Simulation summary

Task: estimate the DFT (r2SCAN) result for Ti3CO2 in Fddd, no. 70.
Answer: shear modulus 133 GPa and Young's modulus 334 GPa

Task: estimate the DFT (r2SCAN) result for Na2Tl5Ag3Mg2Hg2S14 in P21, no. 4.
Answer: shear modulus 12 GPa and Young's modulus 34 GPa